Calculated properties

16-formula-unit anatase TiO2 cell containing 1 substitutional In_Ti and 1 interstitial H_i, min-energy config. found, stress = 0, SG Pm / r2SCAN+rVV10 (remark: not checked against measurements) / mean Ti–X distance (X = bonded atom): 1.946 Å / shortest bond distance involving titanium: 1.820 Å / effective co-ordination number of titanium: 5.9 / maximum displacement of titanium atoms from their ideal sites: 0.15 Å / mean In–X distance (X = bonded atom): 2.102 Å / shortest bond distance involving indium: 2.043 Å